Computed values

At the transition-state theory on r2SCAN+rVV10 level, the reaction O-H* + Hf(NO3)4 → O-Hf(NO3)3* + HNO3 at a full inhibitor layer of bis(dimethylamino)dimethylsilane (bound by SiMe2(NMe2)2 + H* → SiC4H12N* + C2H7N; 2.1 per nm²), less one molecule per cell, on amorphous SiO2 with 4.1 OH per nm² (1.45 nm² cell, gas at 10 Pa) (remark: not checked against measurements; one patch of a glass that a learned potential made; the reference layer relaxed to a lower form; the slab has a lower form; with estimated vibrations) shows a log10 of the rate constant of desorption of the gaseous product in s⁻¹ (250 °C) of 12.4 and a log10 of the reaction probability per collision (250 °C) of -2.0. According to transition-state theory on ωB97M-V//r2SCAN+rVV10, the reaction N-H* + Hf(OiPr)4 → N-Hf(OiPr)3* + iPrOH (Hf(OiPr)4 = tetraisopropoxohafnium) on a-Si3N4 surface bearing 4.3 NH2 groups and 4.3 NH groups per nm² (2.33 nm² cell, gas at 10 Pa) (remark: not checked against measurements; its edge-sharing tetrahedra may be unusually reactive; one patch of a glass that a learned potential made; the slab has a lower form) has a log10 of the rate constant of desorption of the gaseous product in s⁻¹ (250 °C) of 12.8.